With r2SCAN+rVV10, we obtain for Sr3PoSe2 (P-3m1, No. 164) an average atomic basin volume of strontium from Bader analysis of 20.1 Å³, an average atomic basin volume of polonium from Bader analysis of 53.1 Å³ and an average atomic basin volume of selenium from Bader analysis of 42.9 Å³.
Calculations on Na2InO2F (Pmmn, No. 59) with DFT (r2SCAN) yield an E_g (r2SCAN, no SOC) of 2.73 eV.
With DFT (r2SCAN), we obtain for YMgFe (C2/m) a magnetic polarization J of 0.34 T and a spin polarization at the Fermi level of -30 %.
Calculations on KZrSnF7 (Pmna, No. 53) with DFT (r2SCAN) yield a ΔE(VB1–VB2) of 0.00 eV.
With DFT (r2SCAN), we obtain for WCoB (Pnma, No. 62) a worst-axis ρ_0λ of 53.9 ×10⁻¹⁶ Ω m².
Calculations on SrIn2GeSi (P3m1, No. 156) with DFT (r2SCAN) yield a formation enthalpy of -0.33 eV per atom.
With DFT (r2SCAN), we obtain for ZrTi4Cu (P4/mmm, No. 123) an average Bader charge of Zr of -0.14 e and an average Bader charge of Cu of -1.22 e.
Calculations on CaAc2Si2 (P4/mbm, No. 127) with DFT (r2SCAN) yield a number of electrons per f.u. not assigned to any atom of 0.29.
Calculations on Li3Mn2TaS6 (C2/m, No. 12) with DFT (r2SCAN) yield a CBM effective mass of 0.99 m₀.
Calculations on YCoRu (Imma, No. 74) with DFT (r2SCAN) yield an Y 4d orbital occupancy per atom of 2.2, a mean energy of the filled yttrium 4d states measured from the Fermi level of -2.37 eV, a Co 3d orbital occupancy per atom of 7.7, a mean energy of the filled cobalt 3d states measured from the Fermi level of -2.37 eV, a Ru 4d orbital occupancy per atom of 7.4 and a mean energy of the filled ruthenium 4d states measured from the Fermi level of -2.55 eV.
With r2SCAN+U+rVV10 shifted to the HSE06 gap, we obtain for KCoMnCl6 (P1) a long-wavelength index of refraction of 1.86, an ion-clamped dielectric constant of 3.45, a refractive index n (λ = 589 nm) of 2.15, an optical birefringence (λ → ∞) of 0.251, a birefringence value (Δn) at λ = 589 nm of 0.803 and a photon energy at which the direct absorption coefficient reaches 1 μm⁻¹ of 2.13 eV.
Calculations on SrMgAg2 (P6_3/mmc, No. 194) with DFT (r2SCAN) yield a g(E_F) of 0.45 per eV per atom.
With r2SCAN+rVV10, we obtain for Na4PbGe2Te6 (C2, No. 5) a CBM effective mass of 0.51 m₀.
With DFT (r2SCAN), we obtain for Au5Zn2Al (Pbam, No. 55) an interband ε_2 averaged over 800–2500 nm of 27.
Calculations on Sr2HfGeO6 (P4/mmm) with DFT (r2SCAN) yield a conduction-band effective mass parallel to the ab plane of 0.46 m₀ and a m_e*[001] of 0.24 m₀.
Calculations on SrVSiO5 (C2/c) with r2SCAN+U yield a density of states effective mass for electrons of 7.1 m₀, a CB effective density of states at 300 K of 4.7e+20 per cm³, a ΔE to next CB (same spin) of 0.00 eV, a hole effective mass m_p* of 5.1 m₀, a valence band DOS mass of 6.0 m₀ and a N_v at 300 K of 3.7e+20 per cm³.
Calculations on Tl2Cu3Br8 (C2/m, No. 12) with r2SCAN+U+rVV10 yield an imaginary part of the interband dielectric function at 3 eV of 1.1 and an imaginary part of the interband dielectric function at 5 eV of 2.9.
Calculations on Sc3IrAu2 (P4/mmm, No. 123) with DFT (r2SCAN) yield a calculated electronic band gap E_g with SOC included of 0.00 eV.
Calculations on La5S7 (C2/m) with r2SCAN+rVV10 yield a La-5d N(E_F) per eV per La atom of 0.28, a La-4f N(E_F) per eV per La atom of 0.044 and a S-3p N(E_F) per eV per S atom of 0.015.
Calculations on Cs3Ce2TbS6 (C2/m, No. 12) with r2SCAN+rVV10 yield a density of states effective mass for electrons of 1.3 m₀, a CB effective density of states at 300 K of 3.8e+19 per cm³, a ΔE to next CB (same spin) of 0.25 eV, a valence band DOS mass of 31 m₀, a N_v at 300 K of 4.3e+21 per cm³ and an E(VB) − E(VB−1) in the spin channel of the valence-band maximum of 2.00 eV.
Calculations on PuOSe (P4/nmm, No. 129) with DFT (r2SCAN) yield an average atomic basin volume of plutonium from Bader analysis of 16.9 Å³, an average atomic basin volume of oxygen from Bader analysis of 10.8 Å³ and an average atomic basin volume of selenium from Bader analysis of 25.1 Å³.
With r2SCAN+rVV10, we obtain for Rb4Tl2S5 (P-1, No. 2) an E above hull of 0.0 meV atom⁻¹, an E_coh of 3.10 eV per atom, a ρ_calc of 4.33 g cm⁻³ and a formation energy with SOC of -0.970 eV per atom.
Calculations on Na2NiPoO6 (P-31c, No. 163) with r2SCAN+U yield a shortest Ni–O distance of 1.87 angstrom, a shortest Po–O distance of 2.06 angstrom and a shortest Na–O distance of 2.29 angstrom.
With r2SCAN+rVV10, we obtain for AgBiSBr2 (Cmcm) an E above hull of 0.0 meV atom⁻¹, an E_coh of 2.92 eV per atom, a ρ_calc of 6.54 g cm⁻³ and a formation energy with SOC of -0.506 eV per atom.